Calculated properties

r2SCAN-D4//ωB97X-D3(BJ) run on gas-phase dissociative electron attachment e⁻ + AlH2(iBu) → AlH2⁻ + iBu (remark: not checked against measurements) finished: thermochemical reaction threshold ΔE(0 K) = 2.08 eV
PBE0-D3(BJ)//ωB97X-D3(BJ) run on electron-induced loss of a singly charged oxygen cation from gas-phase TeOF leaving neutral TeF and 2 free electrons (remark: not checked against measurements) finished: thermochemical reaction threshold ΔE(0 K) = 17.68 eV
PBE0-D3(BJ)//ωB97X-D3(BJ) run on gas-phase dissociative ionization e⁻ + GaCl(OiPr) → GaCl⁺ + OiPr + 2 e⁻ (remark: not checked against measurements) finished: thermochemical reaction threshold ΔE(0 K) = 11.32 eV
B2GP-PLYP-D3(BJ)//ωB97X-D3(BJ) run on gas-phase dissociative ionization e⁻ + Si(OEt)2 → Si(OEt) + OEt⁺ (rearranged) + 2 e⁻ (remark: not checked against measurements) finished: thermochemical reaction threshold ΔE(0 K) = 11.03 eV
CCSD(T)//ωB97X-D3(BJ) run on the gas-phase dissociative ionization e⁻ + SiHI → SiH⁺ + I + 2 e⁻ (remark: not checked against measurements) finished: thermochemical reaction threshold ΔE(0 K) = 10.86 eV
B2GP-PLYP-D3(BJ)//ωB97X-D3(BJ) run on gas-phase dissociative electron attachment e⁻ + GeH(NMe2)2 → Ge(NMe2)2 + H⁻ (remark: not checked against measurements) finished: thermochemical reaction threshold ΔE(0 K) = 0.73 eV
r2SCAN-D4//ωB97X-D3(BJ) run on dipolar dissociation (DD) channel e⁻ + CoCl(CO)3 → Cl⁻ + [Co(CO)3]⁺ + e⁻ (gas phase) (remark: not checked against measurements; a ground state's spin is unsure) finished: thermochemical reaction threshold ΔE(0 K) = 7.61 eV
CCSD(T)//ωB97X-D3(BJ) run on gas-phase dissociative ionization e⁻ + BHEt2 → BHEt⁺ + C2H5 + 2 e⁻ (remark: not checked against measurements) finished: thermochemical reaction threshold ΔE(0 K) = 11.14 eV
ωB97M-V//ωB97X-D3(BJ) run on gas-phase dissociative electron attachment e⁻ + HNMe2 → NHMe⁻ + CH3, parent molecule: dimethylamine (remark: not checked against measurements) finished: thermochemical reaction threshold ΔE(0 K) = 3.04 eV
r2SCAN-D4//ωB97X-D3(BJ) run on the gas-phase dissociative electron attachment e⁻ + YEtCl2 → YEtCl + Cl⁻ (remark: not checked against measurements) finished: thermochemical reaction threshold ΔE(0 K) = 1.96 eV
CCSD(T)//ωB97X-D3(BJ) run on the gas-phase dissociative ionization e⁻ + YCl2I → YCl2⁺ + I + 2 e⁻ (remark: not checked against measurements) finished: thermochemical reaction threshold ΔE(0 K) = 10.46 eV
ωB97M-V//ωB97X-D3(BJ) run on the gas-phase dissociative ionization e⁻ + AlCl2(OSiMe3) → AlCl2 + OSiMe3⁺ (rearranged) + 2 e⁻ (remark: not checked against measurements) finished: thermochemical reaction threshold ΔE(0 K) = 11.69 eV